DFT results

Formula	System	Functional	Ground-state Bader charge of As [e]	Δq_Bader(As) relative to the pristine bulk [e]
ZB gallium arsenide	nitrogen–gallium complex (NAs–GaAs), charge -2, atom: As with 4 Ga at 2.42 to 2.57 Å, 3.9 Å from the defect	r2SCAN meta-GGA	-0.68	-0.01